Computed values

compound; system; method; remark; ⁶⁷Zn C_Q [MHz]
InGaZnO4 (amorphous, quench rate = 270 K/ps); "Zn atom (bonded to 4 O; 3.62 Å from the defect) at an O vacancy holding one H (charge +1; as H on metal; the missing O was bonded to 1 In, 1 Ga and 2 Zn; nearest metals Ga at 1.9 Å, In at 2.2 Å, Zn at 2.3 Å, Zn at 2.5 Å and Zn at 3.6 Å)"; HSE06 on r²SCAN geometries; "such values missed their lab check; a learned potential made the glass; includes a lasting rearrangement of the glass"; 19.9